{"formula": "MgS", "sg": "P42/mnm", "case": "at 4 GPa", "measured": "MgS (B1, Fm-3m) at ambient pressure: refractive index 2.271 (at 589 nm)", "xc": "HSE06+BSE", "refractive index at 589 nm with excitons": 2.201}
{"formula": "hafnium platinum silicide HfPtSi", "sg": "F4̄3m", "xc": "HSE06+BSE", "refractive index at 589 nm with excitons": 4.515}
{"formula": "bismuth scandium aluminum oxide Bi₂ScAlO₆", "sg": "R3̄", "xc": "HSE06+BSE", "refractive index at 589 nm with excitons": 2.599}
{"formula": "AlBN₂", "sg": "Pmn2₁", "case": "under 4 GPa", "xc": "HSE06+BSE", "refractive index at 589 nm with excitons": 2.216}
{"formula": "Na3TeF", "sg": "Pm-3m", "case": "+3.6% uniaxial strain along [111], other dimensions held", "xc": "HSE06+BSE", "refractive index at 589 nm with excitons": 2.442}
{"formula": "MgB₂GeN₄", "sg": "I4̄2m", "xc": "HSE06+BSE", "refractive index at 589 nm with excitons": 2.314}
{"formula": "potassium silver cadmium sulfide KAgCdS₂", "sg": "P2/c", "xc": "HSE06+BSE", "refractive index at 589 nm with excitons": 2.485}
{"formula": "Rb2In2SiGe3O12", "sg": "P1", "xc": "HSE06+BSE", "refractive index at 589 nm with excitons": 1.891}
{"formula": "sodium gallium oxide NaGaO₂", "sg": "I4̄2d", "case": "-2% equibiaxial strain in (100)", "xc": "HSE06+BSE", "refractive index at 589 nm with excitons": 1.863}
{"formula": "BaHOI", "sg": "P6₃mc", "case": "under 1.5 GPa", "xc": "G0W0+BSE", "refractive index at 589 nm with excitons": 1.904}
{"formula": "HfSnO4", "sg": "Cmmm", "case": "1 + 1 superlattice", "xc": "HSE06+BSE", "refractive index at 589 nm with excitons": 2.085}
{"formula": "radium strontium selenide RaSr₂Se₃", "sg": "P3̄m1", "xc": "HSE06+BSE", "refractive index at 589 nm with excitons": 2.566}